Calculated properties

At the r²SCAN+rVV10 level, the (110) surface of Cs2NaBiCl6 [Fm-3m] shows a surface energy σ of 0.28 J m-2. At the DFT (r2SCAN) level, the (013) surface of CaAgSb [Pnma] shows a surface energy σ of 0.70 J m-2. At the r²SCAN+rVV10 level, the (0001) surface of 2H-WSe2 shows a surface energy σ of 0.20 J m-2. At the DFT (r2SCAN) level, the (120) surface of Cu2CdGeSe2S2 [Pmn21] shows a surface energy σ of 0.26 J m-2. According to DFT (r2SCAN), the (102) surface of Ga2SiTe [I-42d] has a surface energy σ of 0.73 J m-2. At the r²SCAN+rVV10 level, the (0001) surface of Y3ScO6 [R3] shows a surface energy σ of 1.81 J m-2. At the DFT (r2SCAN) level, the (110) surface of MnV2O5 [Cmcm] shows a surface energy σ of 0.94 J m-2. At the DFT (r2SCAN) level, the (001) surface of tetragonal Fe2B [I4/mcm] shows a surface energy σ of 2.80 J m-2. According to r²SCAN+rVV10, the (210) surface of Hf2Sb3Te [Pnnm] has a surface energy σ of 0.82 J m-2. According to DFT (r2SCAN), the (01-18) surface of BiScTe3 [R3m] has a surface energy σ of 0.32 J m-2. According to r²SCAN+rVV10, the (010) surface of Mg3Se2S [Cc] has a surface energy σ of 0.69 J m-2. According to DFT (r2SCAN), the (001) surface of HfCd [P4/nmm] has a surface energy σ of 1.02 J m-2.